[DFT-r2SCAN] diamond cubic Si (Fd-3m), As on Si's site next to interstitial N, charge 0 (remark: such values missed their lab check; one k-point can split like atoms by about 0.3 eV; the frozen core may make Si's shifts 10 to 20% too large): initial-state chemical shift of the silicon 2p binding energy for one atom 0.9 Å from the centre of the defect, referenced to the perfect lattice = 0.33 eV, initial-state chemical shift of the silicon 2p binding energy for one atom 1.8 Å from the centre of the defect, referenced to the perfect lattice = -0.25 eV, Si 2p binding-energy shift from the defect-free crystal in the initial-state approximation (average of 2 atoms 2.9 Å from the defect center) = -0.08 eV, Si 2p binding-energy shift from the defect-free crystal in the initial-state approximation (average of 2 atoms 3.4 Å from the defect center) = -0.20 eV, Si 2p binding-energy shift from the defect-free crystal in the initial-state approximation (average of 2 atoms 3.5 Å from the defect center) = 0.41 eV, initial-state chemical shift of the silicon 2p binding energy for one atom 3.9 Å from the centre of the defect, referenced to the perfect lattice = 0.01 eV